Computed values

compound, theory, remark, minimum energy thermochemically required for the reaction at 0 K [eV]
electron-impact fragmentation of AsH2(SiH3) gas into a rearranged AsH(SiH3)⁺ cation and the atomic anion H⁻, r²SCAN-D4//ωB97X-D3(BJ), not checked against measurements, 10.48